Calculated properties

We ran r2SCAN on YNi3Al2 [Cmmm] and found that its cell volume per atom is 14.7 Å3/atom.
We ran r2SCAN+D3(BJ) on gamma-GaSe [R3m] (-1% uniaxial strain along [1-100]) (remark: without LO-TO splitting) and found that its highest phonon wavenumber at q = 0 (without LO–TO splitting) is 312 cm⁻¹. As measured, unstrained GaSe (γ, R3m) has a highest zone-centre phonon of 307.4 cm⁻¹ (single crystal, 298 K, A1 mode, Raman scattering).
When BaSrHgP2 [Cmc21] is calculated with PBEsol+D3(BJ), the formation energy from the elements is -1.08 eV/atom.
We ran BEEF-vdW on VIr2Rh [P4/mmm] and found that its lowest zone-center optical phonon frequency (negative if imaginary) is 117.8 cm⁻¹.
When SrYScTe4 [P2/m] (+2.4% biaxial strain in the (001) plane, other dimensions held) is calculated with PBEsol, the lowest zone-center optical phonon frequency (negative if imaginary) is 45.85 cm⁻¹.
When RuPdSi2 [Fm-3m] is calculated with PBEsol+SOC, the DOS within ~0.2 eV of EF is 0.909 states/eV per atom and the mean magnitude of the group velocity on the Fermi surface is 3.782 10⁵ m/s.
We ran MACE-MPA-0 (machine-learned potential) on Rb2KTlI4 [P2/m] and found that its cell volume per atom is 48.7 Å3/atom.
We ran PET-OMat-S (machine-learned potential) on SrTi2Pt2 [I4/mmm] and found that its lowest zone-center optical phonon frequency (negative if imaginary) is 107.8 cm⁻¹.
We ran HSEsol on CdZn7Se2Te6 [Pmm2] (+1.6% biaxial strain in the (010) plane, other dimensions held) and found that its computed direct gap Eg,dir is 1.624 eV.
We ran CHGNet 0.3.0 (machine-learned potential) on AlVO4 [P2/c] and found that its lowest zone-center optical phonon frequency (negative if imaginary) is 140.0 cm⁻¹.
We ran r2SCAN+D3(BJ) on Li2ThBr6 [P-31m] and found that its computed Eg is 4.41 eV.
We ran PBEsol on Ta5W4 [P-3m1] and found that its cell volume per atom is 16.6 Å3/atom.